Relaxed structures from a DFT study of interstitial F at the 90° Shockley partial in Si (Fd-3m)

They can include metastable forms and reference structures, such as a clean host or a free molecule. Learned potentials proposed many of the starting structures, and made any amorphous part.

The defect in the dipole's cell (FSi576, net moment 1 μB), relaxed in r2SCAN:
577
Lattice="18.8433 -18.9121 -0.0004 21.0148 18.9121 -0.0003 0 0 15.3992" pbc="T T T"
Si 16.459 -12.987 0.04
Si 23.085 -12.993 0.042
Si 18.674 -12.202 0.034
Si 25.257 -12.161 0.037
Si 11.929 -9.848 0.026
Si 7.476 -6.657 0.045
Si 9.705 -5.786 0.042
Si 30.718 5.793 0.037
Si 32.949 6.665 0.042
Si 28.496 9.854 0.023
Si 15.169 12.168 0.038
Si 21.754 12.212 0.035
Si 17.342 13.002 0.04
Si 23.969 12.999 0.043
Si 21.011 -16.151 0.093
Si 16.561 -15.346 0.079
Si 9.695 -3.371 0.064
Si 31.762 -2.884 0.138
Si 5.068 -2.747 0.102
Si 35.366 2.761 0.092
Si 8.65 2.897 0.126
Si 30.725 3.376 0.057
Si 4.344 3.567 0.096
Si 17.243 15.354 0.092
Si 23.872 15.358 0.085
Si 19.421 16.163 0.092
Si 37.966 -0.39 0.172
Si 2.487 0.404 0.178
Si 35.716 0.408 0.236
Si 4.743 -0.392 0.25
Si 9.094 0.619 0.529
Si 31.323 -0.606 0.589
Si 11.361 0.63 1.423
Si 29.059 -0.609 1.512
Si 15.743 -0.394 1.693
Si 24.653 0.405 1.738
Si 26.424 -3.588 1.826
Si 13.147 -3.472 1.822
Si 19.892 -3.541 1.835
Si 28.637 -2.896 1.815
Si 15.447 -2.74 1.82
Si 22.125 -2.735 1.832
Si 22.398 -0.385 1.777
Si 18.004 0.397 1.76
Si 18.286 2.747 1.818
Si 24.968 2.75 1.832
Si 11.778 2.911 1.784
Si 27.269 3.484 1.839
Si 13.992 3.597 1.804
Si 20.523 3.551 1.832
Si 14.055 5.935 1.845
Si 15.294 -9.837 1.924
Si 21.946 -9.844 1.918
Si 28.521 -9.8 1.871
Si 17.525 -9.054 1.915
Si 24.142 -9.038 1.911
Si 30.737 -6.791 1.874
Si 17.556 -6.691 1.875
Si 24.16 -6.695 1.874
Si 13.084 -5.852 1.875
Si 19.787 -5.9 1.871
Si 26.365 -5.926 1.857
Si 20.631 5.91 1.868
Si 27.337 5.863 1.883
Si 29.595 6.631 1.949
Si 16.26 6.704 1.867
Si 22.865 6.7 1.878
Si 9.688 6.797 1.862
Si 16.283 9.047 1.907
Si 22.898 9.064 1.916
Si 11.904 9.806 1.872
Si 25.13 9.847 1.927
Si 18.478 9.854 1.917
Si 17.703 -16.14 2.01
Si 19.899 -15.348 2.009
Si 13.095 -13.016 1.97
Si 19.79 -12.993 1.965
Si 15.321 -12.207 1.958
Si 21.987 -12.198 1.96
Si 10.813 -9.023 1.951
Si 10.826 -6.619 1.955
Si 32.915 -5.983 1.967
Si 6.318 -5.885 1.974
Si 32.859 -3.653 2.038
Si 6.245 -3.513 2.014
Si 34.988 -2.756 2.024
Si 8.466 -2.648 2.025
Si 31.966 2.656 2.012
Si 5.442 2.768 2.031
Si 34.184 3.525 2.002
Si 7.57 3.66 2.038
Si 7.51 5.991 1.968
Si 29.609 9.035 1.951
Si 18.442 12.208 1.959
Si 25.106 12.218 1.963
Si 20.64 13.003 1.966
Si 20.537 15.358 2.009
Si 22.734 16.152 2.017
Si 1.424 -0.399 2.098
Si 39.036 0.413 2.089
Si 34.644 -0.406 2.176
Si 5.809 0.421 2.201
Si 8.088 -0.311 2.387
Si 32.375 0.331 2.403
Si 12.375 -0.303 3.419
Si 28.034 0.311 3.495
Si 25.742 -0.393 3.635
Si 14.669 0.407 3.593
Si 25.417 -2.737 3.742
Si 12.024 -2.644 3.738
Si 19.074 -0.397 3.695
Si 21.326 0.411 3.705
Si 14.999 2.751 3.721
Si 17.221 3.541 3.747
Si 10.775 3.758 3.735
Si 18.64 -9.84 3.844
Si 25.226 -9.825 3.84
Si 14.168 -9.046 3.843
Si 20.854 -9.047 3.837
Si 27.422 -9.049 3.797
Si 14.196 -6.665 3.805
Si 20.882 -6.689 3.8
Si 27.423 -6.729 3.784
Si 29.641 -6.049 3.785
Si 16.45 -5.9 3.795
Si 23.095 -5.885 3.793
Si 29.649 -3.744 3.757
Si 16.547 -3.537 3.752
Si 23.197 -3.529 3.758
Si 18.807 -2.749 3.755
Si 28.393 2.656 3.755
Si 21.606 2.762 3.756
Si 23.868 3.55 3.762
Si 17.325 5.898 3.788
Si 23.969 5.912 3.8
Si 10.782 6.062 3.775
Si 13.001 6.738 3.775
Si 19.54 6.7 3.799
Si 26.224 6.678 3.811
Si 13.004 9.058 3.797
Si 19.572 9.058 3.837
Si 26.254 9.059 3.849
Si 15.2 9.833 3.837
Si 21.787 9.85 3.847
Si 21.015 -16.151 3.942
Si 16.564 -15.345 3.925
Si 16.462 -12.986 3.887
Si 23.087 -12.991 3.891
Si 18.676 -12.199 3.883
Si 25.258 -12.158 3.886
Si 11.93 -9.846 3.874
Si 7.473 -6.651 3.894
Si 9.704 -5.784 3.891
Si 9.695 -3.369 3.914
Si 35.369 2.762 3.935
Si 30.726 3.383 3.893
Si 4.346 3.569 3.946
Si 30.719 5.8 3.882
Si 32.95 6.667 3.888
Si 28.492 9.864 3.872
Si 15.171 12.166 3.884
Si 21.754 12.211 3.886
Si 17.343 13.002 3.889
Si 23.97 12.997 3.894
Si 17.246 15.355 3.937
Si 23.872 15.357 3.936
Si 19.423 16.163 3.941
Si 31.778 -2.879 3.968
Si 5.069 -2.749 3.952
Si 37.968 -0.39 4.017
Si 2.493 0.404 4.03
Si 8.649 2.897 3.976
Si 4.746 -0.392 4.103
Si 35.719 0.408 4.072
Si 31.324 -0.599 4.336
Si 9.092 0.619 4.379
Si 29.075 -0.599 5.349
Si 11.361 0.629 5.273
Si 15.743 -0.393 5.544
Si 22.405 -0.384 5.624
Si 18.003 0.398 5.613
Si 24.664 0.405 5.576
Si 11.778 2.91 5.634
Si 28.521 -9.799 5.718
Si 30.737 -6.789 5.717
Si 17.558 -6.689 5.724
Si 24.163 -6.692 5.722
Si 19.79 -5.898 5.719
Si 26.368 -5.921 5.703
Si 13.084 -5.85 5.725
Si 26.431 -3.582 5.671
Si 13.147 -3.47 5.672
Si 19.896 -3.539 5.683
Si 28.644 -2.886 5.653
Si 15.447 -2.738 5.67
Si 22.131 -2.733 5.678
Si 18.285 2.747 5.67
Si 24.971 2.751 5.681
Si 27.271 3.486 5.683
Si 13.993 3.597 5.654
Si 20.522 3.552 5.685
Si 14.055 5.935 5.696
Si 20.631 5.911 5.721
Si 27.337 5.866 5.732
Si 16.26 6.706 5.718
Si 22.864 6.701 5.731
Si 9.688 6.798 5.711
Si 11.905 9.808 5.719
Si 13.098 -13.009 5.815
Si 19.793 -12.99 5.813
Si 15.324 -12.204 5.805
Si 21.989 -12.196 5.809
Si 15.296 -9.834 5.772
Si 21.949 -9.842 5.767
Si 17.528 -9.051 5.763
Si 10.814 -9.018 5.799
Si 24.144 -9.036 5.759
Si 10.826 -6.615 5.804
Si 32.918 -5.985 5.812
Si 6.318 -5.886 5.827
Si 31.967 2.669 5.838
Si 34.187 3.532 5.842
Si 7.51 5.992 5.817
Si 29.591 6.646 5.787
Si 29.608 9.046 5.796
Si 16.281 9.051 5.76
Si 22.898 9.064 5.768
Si 25.13 9.847 5.779
Si 18.478 9.854 5.767
Si 18.442 12.207 5.808
Si 25.107 12.218 5.815
Si 20.64 13.003 5.817
Si 17.709 -16.137 5.855
Si 19.903 -15.346 5.858
Si 32.866 -3.656 5.87
Si 6.245 -3.513 5.866
Si 34.991 -2.754 5.868
Si 8.466 -2.648 5.875
Si 1.425 -0.399 5.948
Si 39.037 0.415 5.935
Si 5.441 2.768 5.882
Si 7.57 3.66 5.889
Si 20.537 15.359 5.859
Si 22.734 16.152 5.868
Si 34.643 -0.403 6.009
Si 5.809 0.422 6.054
Si 8.089 -0.311 6.239
Si 32.368 0.332 6.158
Si 12.374 -0.303 7.269
Si 28.024 0.318 7.313
Si 14.667 0.407 7.444
Si 19.081 -0.397 7.545
Si 25.737 -0.393 7.482
Si 27.422 -9.051 7.645
Si 20.883 -6.688 7.649
Si 27.421 -6.732 7.63
Si 29.64 -6.057 7.63
Si 16.452 -5.897 7.644
Si 23.096 -5.886 7.642
Si 29.644 -3.754 7.592
Si 16.55 -3.535 7.601
Si 23.198 -3.529 7.605
Si 18.81 -2.748 7.603
Si 25.418 -2.738 7.587
Si 12.024 -2.645 7.589
Si 21.336 0.41 7.555
Si 28.395 2.662 7.6
Si 14.998 2.75 7.571
Si 21.609 2.761 7.607
Si 17.22 3.541 7.598
Si 23.872 3.546 7.612
Si 10.776 3.759 7.584
Si 17.325 5.898 7.638
Si 10.782 6.063 7.624
Si 13 6.741 7.625
Si 19.539 6.701 7.65
Si 13.002 9.062 7.647
Si 16.466 -12.979 7.735
Si 23.085 -12.992 7.741
Si 18.68 -12.196 7.732
Si 25.258 -12.159 7.736
Si 11.932 -9.837 7.722
Si 18.641 -9.837 7.693
Si 25.225 -9.825 7.689
Si 14.172 -9.04 7.692
Si 20.855 -9.046 7.686
Si 7.475 -6.654 7.747
Si 14.198 -6.661 7.654
Si 9.705 -5.786 7.742
Si 30.719 3.426 7.701
Si 30.716 5.828 7.717
Si 23.972 5.91 7.651
Si 26.227 6.674 7.663
Si 32.955 6.68 7.732
Si 19.571 9.059 7.688
Si 26.256 9.056 7.7
Si 15.197 9.841 7.69
Si 21.786 9.852 7.698
Si 28.494 9.859 7.726
Si 15.165 12.178 7.739
Si 21.754 12.212 7.737
Si 17.342 13 7.739
Si 23.969 12.999 7.745
Si 21.012 -16.151 7.794
Si 16.576 -15.339 7.771
Si 9.695 -3.37 7.764
Si 31.776 -2.893 7.794
Si 5.068 -2.748 7.804
Si 35.381 2.778 7.774
Si 8.65 2.897 7.826
Si 4.344 3.568 7.797
Si 17.247 15.352 7.78
Si 23.871 15.358 7.787
Si 19.423 16.163 7.791
Si 37.973 -0.388 7.864
Si 2.487 0.404 7.884
Si 35.726 0.421 7.899
Si 4.743 -0.392 7.955
Si 31.261 -0.624 8.062
Si 9.094 0.619 8.229
Si 11.361 0.63 9.123
Si 29.042 -0.618 9.168
Si 15.742 -0.394 9.394
Si 24.674 0.402 9.432
Si 26.425 -3.592 9.516
Si 13.148 -3.472 9.522
Si 19.897 -3.537 9.532
Si 28.639 -2.904 9.493
Si 15.447 -2.74 9.52
Si 22.132 -2.733 9.526
Si 22.412 -0.383 9.478
Si 18.003 0.397 9.461
Si 18.286 2.746 9.52
Si 24.974 2.747 9.533
Si 11.778 2.911 9.484
Si 27.278 3.476 9.535
Si 13.992 3.597 9.504
Si 20.522 3.551 9.534
Si 14.054 5.936 9.545
Si 15.303 -9.82 9.622
Si 21.946 -9.845 9.617
Si 28.52 -9.797 9.568
Si 17.533 -9.044 9.613
Si 24.141 -9.04 9.609
Si 30.732 -6.784 9.569
Si 17.561 -6.684 9.574
Si 24.159 -6.696 9.571
Si 13.084 -5.852 9.575
Si 19.792 -5.896 9.569
Si 26.364 -5.93 9.551
Si 32.504 0.465 9.621
Si 32.006 2.78 9.616
Si 20.631 5.91 9.57
Si 27.341 5.858 9.584
Si 29.598 6.629 9.647
Si 16.259 6.706 9.568
Si 22.865 6.7 9.58
Si 9.688 6.799 9.561
Si 16.28 9.051 9.608
Si 22.899 9.063 9.618
Si 11.904 9.811 9.57
Si 25.131 9.847 9.629
Si 18.477 9.856 9.617
Si 17.7 -16.138 9.71
Si 19.897 -15.347 9.71
Si 13.114 -12.971 9.664
Si 19.789 -12.992 9.664
Si 15.339 -12.185 9.655
Si 21.986 -12.198 9.66
Si 10.815 -9.022 9.651
Si 10.827 -6.618 9.655
Si 32.907 -5.962 9.669
Si 6.319 -5.886 9.677
Si 32.85 -3.621 9.723
Si 6.246 -3.514 9.716
Si 34.993 -2.764 9.715
Si 8.466 -2.648 9.725
Si 5.442 2.769 9.732
Si 34.231 3.584 9.683
Si 7.571 3.661 9.738
Si 7.51 5.992 9.667
Si 29.611 9.035 9.652
Si 18.44 12.21 9.659
Si 25.107 12.218 9.664
Si 20.639 13.005 9.667
Si 20.534 15.361 9.711
Si 22.732 16.153 9.719
Si 1.417 -0.398 9.802
Si 39.024 0.415 9.793
Si 34.685 -0.413 9.853
Si 5.811 0.422 9.903
Si 8.089 -0.31 10.088
Si 12.375 -0.303 11.118
F 31.43 0.26 11.113
Si 28.063 0.296 11.179
Si 25.76 -0.405 11.332
Si 14.667 0.407 11.293
Si 25.419 -2.749 11.436
Si 12.024 -2.645 11.439
Si 19.078 -0.398 11.394
Si 21.331 0.41 11.402
Si 28.411 2.644 11.45
Si 14.998 2.75 11.421
Si 17.22 3.541 11.447
Si 10.776 3.759 11.434
Si 18.639 -9.839 11.544
Si 25.222 -9.828 11.539
Si 27.419 -9.055 11.496
Si 14.171 -9.044 11.544
Si 20.853 -9.048 11.537
Si 14.197 -6.664 11.505
Si 20.881 -6.69 11.498
Si 27.413 -6.737 11.482
Si 29.631 -6.06 11.484
Si 16.451 -5.9 11.494
Si 23.095 -5.889 11.492
Si 29.614 -3.756 11.456
Si 16.549 -3.537 11.451
Si 23.195 -3.531 11.453
Si 18.81 -2.749 11.453
Si 21.609 2.76 11.456
Si 23.871 3.547 11.46
Si 17.325 5.898 11.487
Si 23.972 5.91 11.5
Si 10.781 6.064 11.474
Si 13 6.741 11.474
Si 19.539 6.701 11.499
Si 26.228 6.675 11.511
Si 13.001 9.062 11.496
Si 19.571 9.059 11.537
Si 26.257 9.056 11.549
Si 15.196 9.842 11.536
Si 21.786 9.852 11.547
Si 21.011 -16.151 11.643
Si 16.562 -15.342 11.628
Si 16.46 -12.982 11.589
Si 23.084 -12.993 11.591
Si 18.676 -12.199 11.584
Si 25.257 -12.161 11.586
Si 11.931 -9.843 11.575
Si 7.476 -6.655 11.596
Si 9.705 -5.786 11.592
Si 9.696 -3.371 11.614
Si 35.359 2.781 11.637
Si 30.752 3.361 11.576
Si 4.344 3.567 11.646
Si 30.732 5.788 11.574
Si 32.957 6.671 11.589
Si 28.495 9.857 11.576
Si 15.163 12.178 11.585
Si 21.754 12.212 11.586
Si 17.339 13.005 11.589
Si 23.97 12.998 11.594
Si 17.241 15.359 11.642
Si 23.872 15.358 11.636
Si 19.418 16.166 11.643
Si 31.75 -2.915 11.684
Si 5.068 -2.748 11.653
Si 37.943 -0.388 11.719
Si 2.489 0.404 11.731
Si 8.65 2.898 11.676
Si 4.744 -0.392 11.803
Si 35.681 0.425 11.787
Si 9.094 0.62 12.079
Si 31.185 -0.795 12.509
Si 11.361 0.63 12.973
Si 28.922 -0.67 13.127
Si 15.742 -0.394 13.243
Si 22.41 -0.387 13.319
Si 18.002 0.397 13.31
Si 24.675 0.402 13.272
Si 11.778 2.911 13.333
Si 28.518 -9.799 13.419
Si 30.729 -6.788 13.421
Si 17.557 -6.691 13.424
Si 24.145 -6.71 13.424
Si 26.348 -5.953 13.407
Si 13.084 -5.852 13.426
Si 19.789 -5.901 13.419
Si 26.379 -3.624 13.379
Si 13.147 -3.472 13.372
Si 19.896 -3.541 13.382
Si 28.584 -2.963 13.374
Si 15.447 -2.74 13.369
Si 22.132 -2.736 13.377
Si 18.285 2.746 13.369
Si 24.978 2.748 13.377
Si 27.282 3.478 13.38
Si 13.992 3.598 13.353
Si 20.522 3.551 13.383
Si 14.054 5.936 13.394
Si 20.631 5.91 13.419
Si 27.343 5.859 13.429
Si 16.259 6.707 13.416
Si 22.865 6.701 13.428
Si 9.687 6.798 13.411
Si 11.902 9.808 13.42
Si 13.092 -13.013 13.522
Si 19.788 -12.995 13.515
Si 15.321 -12.208 13.509
Si 21.984 -12.203 13.51
Si 21.941 -9.851 13.468
Si 15.294 -9.837 13.474
Si 17.526 -9.054 13.464
Si 10.815 -9.023 13.502
Si 24.135 -9.05 13.46
Si 10.826 -6.619 13.505
Si 32.91 -5.984 13.521
Si 6.319 -5.886 13.526
Si 7.509 5.992 13.517
Si 29.604 6.619 13.494
Si 29.613 9.028 13.497
Si 16.28 9.051 13.455
Si 22.899 9.064 13.466
Si 25.131 9.847 13.477
Si 18.477 9.856 13.465
Si 18.44 12.211 13.508
Si 25.107 12.218 13.513
Si 20.639 13.005 13.515
Si 17.699 -16.139 13.561
Si 19.896 -15.349 13.559
Si 32.851 -3.653 13.604
Si 6.246 -3.514 13.564
Si 34.982 -2.758 13.577
Si 8.466 -2.648 13.574
Si 1.415 -0.399 13.644
Si 39.022 0.413 13.637
Si 31.959 2.66 13.563
Si 5.442 2.769 13.581
Si 34.183 3.527 13.557
Si 7.57 3.66 13.588
Si 20.535 15.36 13.56
Si 22.732 16.153 13.567
Si 34.64 -0.41 13.741
Si 5.811 0.422 13.752
Si 8.09 -0.311 13.937
Si 32.386 0.354 14.065
Si 12.374 -0.303 14.968
Si 27.989 0.314 15.083
Si 14.667 0.407 15.142
Si 19.08 -0.398 15.241
Si 25.712 -0.401 15.196
Si 21.335 0.409 15.249
Si 27.42 -9.054 15.348
Si 27.418 -6.735 15.336
Si 29.639 -6.06 15.34
Si 16.451 -5.901 15.344
Si 23.09 -5.891 15.345
Si 29.635 -3.756 15.316
Si 16.549 -3.538 15.301
Si 23.185 -3.535 15.311
Si 18.81 -2.749 15.303
Si 25.403 -2.748 15.298
Si 12.024 -2.645 15.288
Si 28.39 2.657 15.306
Si 14.999 2.75 15.27
Si 21.61 2.76 15.303
Si 17.22 3.541 15.296
Si 23.873 3.547 15.307
Si 10.776 3.758 15.284
Si 17.325 5.898 15.336
Si 23.973 5.91 15.347
Si 10.781 6.063 15.324
Si 13 6.741 15.324
Si 19.539 6.701 15.347
Si 13.001 9.061 15.346
Si 18.637 -9.842 15.395
Si 25.224 -9.828 15.39
Si 20.851 -9.05 15.388
Si 14.168 -9.047 15.394
Si 14.196 -6.666 15.355
Si 20.878 -6.692 15.35
Si 26.228 6.674 15.359
Si 19.571 9.06 15.385
Si 26.256 9.055 15.397
Si 15.198 9.835 15.387
Si 21.786 9.852 15.395
